When hafnium atoms randomly occupying iridium lattice sites in Ir in Fm-3m (2.9 defects per 100 lattice sites) is calculated with GGA-PBEsol, the smallest nearest-neighbour separation between hafnium atoms is 2.90 Å, the closest Hf···Ir contact is 2.65 Å and the smallest nearest-neighbour separation between iridium atoms is 2.64 Å. We ran GGA-PBEsol on hafnium atoms randomly occupying tantalum lattice sites in Ta in Im-3m (3.0 defects per 100 lattice sites) and found that its smallest nearest-neighbour separation between hafnium atoms is 2.93 Å, its closest Hf···Ta contact is 2.86 Å and its smallest nearest-neighbour separation between tantalum atoms is 2.75 Å.